First-principles data

- CaRh2GeP (space group I4mm), (100) surface, 10.1 Å film: HSE06 (remark: doubtful: it includes the strain energy of another functional's geometry) surface formation energy 1.36 J m⁻²
- ordered In₀.₂Ga₀.₆Al₀.₂P(100) (space group Imm2), 5.9 Å film: HSE06 E_vac − E_CBM 4.87 eV
- MgV₂Ga₄ (space group I4/mmm), substitutional Zr impurity at the vanadium site, 1 in 8: PBEsol (remark: doubtful) spin polarization near E_F -4.43 %, total magnetization of the cell 0.706 Bohr magnetons, maximum site-projected spin moment 1.012 Bohr magnetons
- Pd₄Ag₅Sn₃ (space group P3m1), substitutional Bi impurity at the Sn site (next to 6 Ag and 6 Sn), 1 in 12: PBEsol DOS near E_F (about ±0.4 eV) 0.361 states/eV per atom
- CrMn₂C(110) (space group Cmcm), 5.1 Å film: r2SCAN (remark: doubtful) net magnetization 1.00 μB per atom
- Ca₂PtPd₃Al₄ (space group P4̄m2), neutral C at an interstitial site, 30-atom cell: PBEsol DOS near E_F (about ±0.4 eV) 0.449 states/eV per atom
- NbWAlC (space group P3̄m1): PBEsol DOS near E_F (about ±0.4 eV) 0.418 states/eV per atom
- Co₈Si (space group I4/mmm): r2SCAN calculated electronic band gap 0.00 eV
- CuPt-ordered InP₀.₅As₀.₅, substitutional Mg impurity at the In site (next to 3 As and 1 P), 1 in 14: PBEsol calculated ε(lowest unoccupied) − ε(highest occupied) 0.000 eV, calculated maximum bandgap in the neighbourhood of the Fermi energy 0.233 eV
- HgGeSe (space group P3m1), substitutional Zn impurity at the Hg site, 1 in 9: HSE06 (remark: doubtful: it includes the strain energy of another functional's geometry) energy of substitution 0.03 eV
- ordered AlAs₀.₂Sb₀.₈ (space group Imm2): PBEsol+D3(BJ) conduction-band effective mass 0.36 m_e
- Ba₃Pt₇Ga₂(100) (space group C2/m), 13.8 Å film: PBEsol calculated electronic band gap 0.00 eV
- D022 NbAl3 (space group I4/mmm), Sn substituting for Al (site 1 of 2), 1 in 27: PET-OMat-S (machine-learned potential) energy of substitution 1.32 eV
- Fr₂AsP₂ (space group Fmmm), neutral P-on-As antisite defect, 30-atom cell: HSE06 calculated maximum bandgap in the neighbourhood of the Fermi energy 1.207 eV, calculated ε(lowest unoccupied) − ε(highest occupied) 1.207 eV
- Ta4Mo (space group I4/m), (100) surface, 7.3 Å film: r2SCAN DOS near E_F (about ±0.2 eV) 0.921 states/eV per atom
- YCuS₂ (space group Pnma), substitutional Se impurity at the S site (4-fold site), 1 in 16: DD-PBE0 calculated maximum bandgap in the neighbourhood of the Fermi energy 2.443 eV, calculated ε(lowest unoccupied) − ε(highest occupied) 2.443 eV
- Fe₅Co₃ (space group R3̄m), substitutional Zn impurity at the Fe site (next to 5 Co and 3 Fe), 1 in 20: r2SCAN+rVV10 (remark: doubtful: it includes the strain energy of another functional's geometry) energy of substitution 0.67 eV
- Ti₆PdIn (space group Pm3̄), substitutional Pt impurity at the Pd site, 1 in 4: rVV10 DOS near E_F (about ±0.4 eV) 1.369 states/eV per atom
- Na₄InBr₅ (space group I4/m): SevenNet-l3i5 (machine-learned potential) bulk elastic modulus 17 GPa
- Pt₂Cu₅Zn (space group Pbam), neutral Zn vacancy defect, 32-atom cell, from the pure elements: MACE-MPA-0 (machine-learned potential) defect formation energy 1.82 eV
- CaInVF6 (space group P312), neutral H interstitial, 27-atom cell: PBEsol largest atomic shift in the host crystal 0.614 Å
- ordered VCoSi₀.₇₅Ge₀.₂₅ (space group P4̄3m): PBEsol birefringence (n_e − n_o) 0.000
- ScPt₂Zn₃ (space group P6/mmm), neutral Sc-on-Zn antisite defect, 36-atom cell, from the pure elements: PBEsol defect formation energy -0.30 eV
- Cs2UO4 (space group I4/mmm), (100) surface, 10.9 Å film: HSE06 surface formation energy 0.44 J m⁻²
- Ta (space group Im-3m), Pd substituting for Ta, 1 in 32: PET-OMat-S (machine-learned potential) energy of substitution -0.74 eV
- ordered Mg₀.₇₅Cd₀.₂₅O (space group Pmn2₁), substitutional Ga impurity at the Cd site, 1 in 4: PBEsol calculated maximum bandgap in the neighbourhood of the Fermi energy 2.018 eV, calculated ε(lowest unoccupied) − ε(highest occupied) 0.000 eV
- Mg₄Pt₂Ag (space group R3̄m), substitutional Cu impurity at the Ag site, 1 in 4: r2SCAN+rVV10 energy of substitution 0.28 eV
- TiNiP (space group Pnma), (001) surface, 3.4 Å film: WC WF 3.28 eV
- PtPdAg₁₄ (space group Amm2): HSE06 DOS near E_F (about ±0.4 eV) 0.257 states/eV per atom
- RuNi3Si4 (space group R3), neutral Ni-on-Si antisite (next to 5 Ni, 2 Ru and 6 Si), 32-atom cell, from the pure elements: PBEsol defect formation energy 0.00 eV
- Co₅Cu₂ (space group C2/m): PBEsol mean bond length at the Co site for 12-fold coordination 2.463 Å
- ordered Fe₈In₀.₅Ga₀.₅ (space group C2/m): r2SCAN net magnetization 2.36 μB per atom